formula & system & functional & remark & result \\
\hline
β-Si3N4(0001) with respective OH and NH surface densities of 6.0 and 6.0 nm⁻² & reaction O-H* + WF6 → O-WF5* + HF (first ligand exchange), A_cell = 1.50 nm² & r2SCAN+rVV10 & - & zero-point energy correction to the transition-state energy relative to the separated reactants -0.06 eV; ΔE_ZPE of reaction, separated products minus separated reactants -0.09 eV \\
clean Si(001)-(2×1) with rebonded SB steps & reaction C2H2(g) → C2H2* (addition to dangling bonds; one C atom bonds to each site) at two neighbouring rebonded atoms at a step's foot (bare Si and bare Si), in-plane supercell area 4.73 nm² & r2SCAN+rVV10 & the saddle may be that of another motion; the steps were kept buckled, though a level form with spins is lower in some methods & zero-point energy correction to the transition-state energy relative to the separated reactants 0.01 eV \\